Calculations on an indium dopant on a hafnium site in ordered Hf0.5Ti0.5Se2 in P-3m1, #164 (site fraction 1/6) with r²SCAN+D3(BJ) yield a length of lattice vector a of 3.657 Å, a c of 24.36 Å, an average nearest-neighbor distance at the 6-coordinate dopant site of 2.735 Å and a change in average atomic volume of -0.144 %.
Calculations on a (11-20) slab of magnesium nitride in R-3c, #167 (5.4 Å thick) with HSE yield a calculated band gap of 1.02 eV. Measurements on bulk Mg3N2 (anti-bixbyite, Ia-3) find a band gap of 2.8 eV.
Calculations on a (010) slab of Hg3Zn2Se2Te3 in Cm, #8 (4.3 Å thick) with GGA-PBEsol yield an electron affinity (EA) of 3.66 eV.
With GGA-PBEsol, we obtain for the neutral aluminum vacancy (site 1 of 6) in NiCu3Al6 in P3m1, #156 (30-atom host supercell, chemical potentials taken from the elemental phases) a defect formation enthalpy ΔHf of 1.32 eV.